Calculated properties

Formula; Symmetry; Method; Remark; top zone-centre optical mode [1/cm]
YNi2Pb; P63/mmc; PET-OMat-S (machine-learned potential); without LO-TO splitting; 177
LuCuAl4Ge2; R-3m; DFT-PBEsol; without LO-TO splitting; 314
Pb4Se2SnTe3; R3m; MACE-MPA-0 (machine-learned potential); without LO-TO splitting; 151
ordered Sc3Zr0.5Ti0.5; Pmm2; MACE-MPA-0 (machine-learned potential); without LO-TO splitting; 205
AlGeO6Ta; P42nm; DFT-PBEsol; without LO-TO splitting; 855
Fe2Si3Ti; Cmmm; PET-OMat-S (machine-learned potential); without LO-TO splitting; 446
Mg2STe6Zn5; Cm; PET-MAD-S 1.6 (machine-learned potential); without LO-TO splitting; 335
CdCo6Cu2Si3; Cmmm; DFT-PBEsol; without LO-TO splitting; 422